First-principles data

| Formula | Functional | d_min (film–substrate) [Å] | Interface dipole potential step ΔV [eV] |
|---|---|---|---|
| SrTiN₂(001) [P4/nmm] with an Au(100) [Fm-3m] overlayer | r2SCAN+rVV10 | 2.14 | 2.85 |